Computed values

Calculations on GeTi [P213] with r²SCAN yield a mean density of states in a window of roughly ±0.2 eV centred on EF of 0.896 states/eV per atom.

With vdW-DF-C09, we obtain for IrCu3Al6 [P3m1] a mean density of states in a window of roughly ±0.2 eV centred on EF of 0.179 states/eV per atom.

Calculations on Ge2MoSi4Ta2 [C2] (at 3 GPa) with r²SCAN yield a mean density of states in a window of roughly ±0.2 eV centred on EF of 0.288 states/eV per atom.

Calculations on MoSi2W3 [Fmm2] with WC yield a mean density of states in a window of roughly ±0.2 eV centred on EF of 0.617 states/eV per atom.

Calculations on AlAuCu2Mg4 [C2/m] (+1.5% shear strain between [100] and [010]) with MS-B86bl yield a mean density of states in a window of roughly ±0.2 eV centred on EF of 0.277 states/eV per atom.

Calculations on Ti2CrN3 [I4/mmm] (-0.75% biaxial strain in the (001) plane) with LDA yield a mean density of states in a window of roughly ±0.2 eV centred on EF of 0.421 states/eV per atom, a spin polarization near the Fermi level of 6.81 %, a maximum spin magnetic moment on a single atom of 1.714 μB, a total energy per atom referenced to zero strain of 2.955 meV/atom and an average in-plane stress (tensile positive) of -5.744 GPa.

With HSE06, we obtain for CoCuIn [I4mm] (at 4 GPa) a mean density of states in a window of roughly ±0.2 eV centred on EF of 0.260 states/eV per atom and a Fermi-surface average of vF of 8.046 10⁵ m/s.

Calculations on HfInPd2 [P4/mmm] (+1.5% uniaxial strain along [100]) with r2SCAN+SOC yield a mean density of states in a window of roughly ±0.2 eV centred on EF of 0.462 states/eV per atom, a Fermi-surface average of vF of 4.374 10⁵ m/s, a total energy per atom referenced to zero strain of 1.057 meV/atom and an axial stress under uniaxial loading (tensile positive) of 1.193 GPa.

With SCAN, we obtain for Mn6O [P-31m] (-2.25% uniaxial strain along [11-20]) a mean density of states in a window of roughly ±0.2 eV centred on EF of 1.024 states/eV per atom.

With LDA+SOC, we obtain for VW2 [I4/mmm] a mean density of states in a window of roughly ±0.2 eV centred on EF of 0.460 states/eV per atom.

Calculations on Hf2Si4TaV [Pmmm] with r2SCAN+rVV10 yield a mean density of states in a window of roughly ±0.2 eV centred on EF of 0.451 states/eV per atom.

With HSE06, we obtain for Pb3HgS4 [P4/mmm] a mean density of states in a window of roughly ±0.2 eV centred on EF of 0.029 states/eV per atom.

Calculations on Ac2MnO4 [I4/mmm] with r²SCAN yield a mean density of states in a window of roughly ±0.2 eV centred on EF of 0.095 states/eV per atom, a spin polarization near the Fermi level of 26.91 % and a maximum spin magnetic moment on a single atom of 4.298 μB.

Calculations on C3Ge3Si4 [Cm] (at 8 GPa) with r2SCAN+rVV10 (remark: doubtful: the cell's symmetry or starting geometry may have kept it from a lower structure) yield a mean density of states in a window of roughly ±0.2 eV centred on EF of 0.130 states/eV per atom.

Calculations on Ir3Pt [I4/mmm] with mBEEF yield a mean density of states in a window of roughly ±0.2 eV centred on EF of 1.133 states/eV per atom.

Calculations on Au4Ti [I4/m] (+1.5% uniaxial strain along [100]) with HSE06 yield a mean density of states in a window of roughly ±0.2 eV centred on EF of 0.308 states/eV per atom, a total energy per atom referenced to zero strain of 0.874 meV/atom and an axial stress under uniaxial loading (tensile positive) of 1.181 GPa.